1. gaseous OsO3F, name: fluorotrioxoosmium: ωB97M-V//ωB97X-D3(BJ) Os 5d contribution to the orbital occupied by the extra electron at the optimized anion geometry 44 %, O 2p contribution to the orbital occupied by the extra electron at the optimized anion geometry 35 %, Os 6s contribution to the orbital occupied by the extra electron at the optimized anion geometry 13 %, F 2p contribution to the orbital occupied by the extra electron at the optimized anion geometry 6 %, RMS orbital radius of the additional electron in the relaxed negative ion 1.5 Å